Task: estimate the HLE17 result for lead incorporated on the silver sublattice in AgNCO (space group P2_1/m) (on 1 of 8 sublattice sites).
Answer: M_tot per cell 1 Bohr magnetons and maximum site-projected spin moment 0.295 Bohr magnetons

Task: estimate the PET-OMat-S+D3(BJ) (machine-learned potential) result for Ir substituting for Al in wurtzite AlN (space group P63mc) (1 in 24).
Answer: substitutional energy 7.52 eV